1. K₂PbI₄ [C2/m]: GGA-PBEsol ΔE_f -1.3 eV per atom
2. ScAgPb [F4̄3m]: TM ΔE_f -0.2 eV per atom
3. NaTaAs₂ [I4̄2d]: GGA-PBEsol ΔE_f 0.0 eV per atom
4. CsRbAgCl7 [I-4m2]: GGA-PBEsol ΔE_f -1.0 eV per atom
5. AuInSe₂ [R3m]: GGA-PBEsol ΔE_f -0.1 eV per atom
6. Tl₂Ga₂AlAs₅ [I4̄m2]: PET-OMAD-S (machine-learned potential) ΔE_f -0.1 eV per atom
7. Mo2PtPd3 [Pmm2]: optB88-vdW ΔE_f -0.2 eV per atom
8. LaZnAsO [R3̄m]: r²SCAN (remark: doubtful: it includes the strain energy of another functional's geometry) ΔE_f -2.1 eV per atom
9. ThTeF₂ [Pmmn]: GGA-PBEsol ΔE_f -3.0 eV per atom
10. Sn₂PbSi [P6̄m2]: TM (remark: doubtful: the cell isn't fully relaxed) ΔE_f 0.3 eV per atom
11. Lu₂SnN [R3̄m]: GGA-PBEsol ΔE_f -1.3 eV per atom
12. Y₅Ga [P4/mmm]: HSE06 (remark: doubtful: it includes the strain energy of another functional's geometry) ΔE_f -0.2 eV per atom
13. TaTi₅Rh₂ [P4̄m2]: HSE06 (remark: doubtful: it includes the strain energy of another functional's geometry) ΔE_f -0.5 eV per atom
14. ordered Sn₀.₄Si₀.₂Ge₀.₄ [R3m]: r²SCAN ΔE_f 0.1 eV per atom
15. CdIn₂S₄ [P4̄2m]: GGA-PBEsol ΔE_f -0.6 eV per atom
16. BaSrHf2O6 [R3]: r²SCAN ΔE_f -3.5 eV per atom
17. ordered LiAlSe₀.₅S₁.₅ [C2]: r²SCAN ΔE_f -1.4 eV per atom
18. Zr₂TiSb [P4/mmm]: GGA-PBEsol ΔE_f -0.4 eV per atom
19. MoGa₂Al [I4/mmm]: TM ΔE_f -0.2 eV per atom
20. HfMnAu₄ [C2/m]: optPBE-vdW ΔE_f -0.3 eV per atom
21. ordered CuIn₀.₅Ga₀.₅Te₂ [I4̄]: HSE06 (remark: doubtful: it includes the strain energy of another functional's geometry) ΔE_f -0.4 eV per atom
22. BiSbF₆ [Amm2]: PET-MAD-S 1.6 (machine-learned potential) ΔE_f -2.5 eV per atom
23. Cu2GaZn3 [P-4m2]: WC ΔE_f 0.0 eV per atom
24. MgCu₂GeSe₄ [I4̄2m]: N12 ΔE_f -0.4 eV per atom